Calculated properties

Crystal  Case  Method  Remark  Result
the reaction Ru(cymene)(chd)* → Ru(chd)* + cymene* on Ru(0001) precovered with 5.7 NH per nm²  1.59 nm² cell, chd: 1,3-cyclohexadiene, cymene: p-cymene  harmonic transition-state theory on r²SCAN+rVV10//rev-vdW-DF2  the same calculation in rev-vdW-DF2 missed its lab check on clean surfaces' barriers; the path may rise further; only an estimate, as no saddle converged; may be too fast, as any rise to the separated fragments isn't counted  log10 of the forward rate constant in s⁻¹ (200 °C) 0.9; log10 of the forward rate constant in s⁻¹ (300 °C) 2.8; log10 of the forward rate constant in s⁻¹ (400 °C) 4.2
bare Mo(110) surface  band of the umbrella of CH3 bonded to Mo and Si (mixed with the antisymmetric deformation of CH3 bonded to Mo and Si; 3 modes per cell) at the reacting site before the step Cl* + SiMe3* → SiMe3Cl (earlier: SiMe3Cl dissociates at its bond to Cl), 1.1 nm² cell  DFT-PBEsol  not checked against measurements  infrared intensity (per cell, field normal to the surface) 4.5 km/mol
a-InZnO (In:Zn = 1:1)  Zn atom (bonded to 4 O; 3.81 Å from the defect) at an O vacancy holding one H (charge +1; as H on metal; the missing O was bonded to 3 In; nearest metals In at 1.9 Å, In at 2.3 Å, In at 2.6 Å, Zn at 3.3 Å and Zn at 3.3 Å)  LAK on r²SCAN geometries  such values missed their lab check; a learned potential made the glass; includes a lasting rearrangement of the glass  quadrupole coupling C_Q of ⁶⁷Zn 35.7 MHz
gaseous Si(NH2)  name: amidosilicon  binary-encounter-Bethe (BEB) theory on G0W0 levels//ωB97X-D3(BJ)  not checked against measurements  electron-impact ionization rate coefficient (Maxwellian electrons, kT = 2 eV) 8.8e-16 m³/s; electron-impact ionization rate coefficient (Maxwellian electrons, kT = 3 eV) 4.2e-15 m³/s; electron-impact ionization rate coefficient (Maxwellian electrons, kT = 5 eV) 1.8e-14 m³/s; electron-impact ionization rate coefficient (Maxwellian electrons, kT = 10 eV) 6.7e-14 m³/s